ScHfGe4 (space group Amm2)
functional: DFT (PBEsol)
electrical resistivity due to phonon scattering at 300 K along the least resistive direction, with spin-orbit interaction: 11.85 μΩ·cm
ρ_max/ρ_min over crystal directions (SOC included): 2.77
electrical resistivity due to phonon scattering at 77 K in the Ziman approximation, with spin-orbit interaction: 2.42 μΩ·cm
phonon-limited TCR at 300 K with SOC: 0.368 % per K
Drude scattering time τ at 300 K (with SOC): 14.8 fs
PBEsol plasma energy including spin-orbit coupling: 4.41 eV

Hf6C (space group P-3m1)
functional: DFT (PBEsol)
electrical resistivity due to phonon scattering at 300 K along the least resistive direction, with spin-orbit interaction: 31.66 μΩ·cm
ρ_max/ρ_min over crystal directions (SOC included): 4.18
electrical resistivity due to phonon scattering at 77 K in the Ziman approximation, with spin-orbit interaction: 8.16 μΩ·cm
phonon-limited TCR at 300 K with SOC: 0.355 % per K
Drude scattering time τ at 300 K (with SOC): 10.9 fs
PBEsol plasma energy including spin-orbit coupling: 3.25 eV